{"formula": "a-InGaZnO₄ (low density, 5.53 g/cc)", "case": "O atom (neighbours Ga at 2.01 Å (which has 5 O), In at 2.15 Å (7 O), In at 2.16 Å (5 O), In at 2.49 Å (4 O); 4.29 Å from the defect) at an O vacancy holding one H (charge 0; as H on metal; the missing O was bonded to 1 In, 1 Ga and 1 Zn; nearest metals Ga at 1.7 Å, Zn at 2.2 Å, In at 2.3 Å, Ga at 2.8 Å and Ga at 3.3 Å)", "xc": "HSE06 on r2SCAN geometries", "remark": "a learned potential made the glass; it may ionize in a larger cell; this form is never the stable one in HSE06", "integrated s spin density within the atom's PAW sphere [electrons]": 0.009, "p-electron spin moment of the atom within its PAW sphere [electrons]": 0.037}
{"formula": "amorphous Ga-Zn-O with Ga:Zn = 1:5", "case": "Ga atom (neighbours O at 1.81, 1.82, 1.88 and 1.90 Å; nearest metal Zn at 2.83 Å; 3.18 Å from the defect) at an O vacancy (charge +1; the missing O was bonded to 1 Ga and 3 Zn; nearest metals Ga at 1.7 Å, Zn at 2.0 Å, Zn at 2.6 Å, Zn at 2.8 Å and Ga at 3.2 Å)", "xc": "LAK on r2SCAN geometries", "remark": "a learned potential made the glass; this form is never the stable one in HSE06", "integrated s spin density within the atom's PAW sphere [electrons]": -0.002, "p-electron spin moment of the atom within its PAW sphere [electrons]": -0.002, "on-site d spin population (PAW sphere) [electrons]": 0.001}